DFT results

ordered LiCdP₀.₅As₀.₅ [R3m, No. 160] / r2SCAN meta-GGA / hole effective mass mh* harmonically averaged over directions: 0.153 mₑ
rhombohedral AlLaO₃ [R3̄c, No. 167] / GGA-PBEsol (remark: without LO-TO splitting) / highest phonon wavenumber at q = 0 (without LO–TO splitting): 752 1/cm
Ga₂GeTe [I4̄2d, No. 122] / HSE06 hybrid DFT / computed minimum direct energy gap: 1.033 eV
MoCu2 [P4/mmm] / HSE06 hybrid DFT (remark: doubtful) / average electron speed at the Fermi level: 6.551 10⁵ m/s
Nb₄CN [Cmmm, No. 65], cell parameters taken from Hf₄CN / LDA (VWN) / DOS near EF (about ±0.2 eV): 0.774 states/eV per atom
Hf5Mo [Cmmm], on the lattice of Ta5Mo / PET-MAD-S 1.6 (machine-learned potential) / lowest ω_opt(Γ) (< 0 if imaginary): 62.12 1/cm
ordered Hg₀.₅Cd₀.₅Se₀.₇₅Te₀.₂₅ [Pm, No. 6], +1.5% (100) biaxial strain, out-of-plane dimension fixed / GGA-PBEsol / lowest ω_opt(Γ) (< 0 if imaginary): 22.90 1/cm
Zn₄RuMn [P4/mmm, No. 123] / HSEsol (remark: doubtful: it relaxed to a cell whose proportions differ from the given one's by over 8%) / computed energy gap: 0.0 eV